DFT results

HSE06+D3 gives hexagonal LaFCl₂ in P6₃/mmc (biaxial ε∥ = -0.8%, (0001) plane) a lattice parameter a of 4.125 angstrom, a unit-cell parameter c of 13.17 angstrom, a crystal density of 3.915 g/cm^3, a ⟨dNN⟩ of 2.679 angstrom, a shortest center-to-vertex distance in the Cl coordination polyhedron of 2.976 angstrom and a d_max from Cl to its first coordination shell of 2.976 angstrom.